Simulation summary

Formula, Space group, Method, N_4d(EF) of Zr in states/(eV·Zr atom), N_3d(EF) of Cr in states/(eV·Cr atom), N_3p(EF) of Si in states/(eV·Si atom)
tetragonal Zr₄Cr₄Si₇, I4/mmm, r2SCAN, 0.72, 0.82, 0.12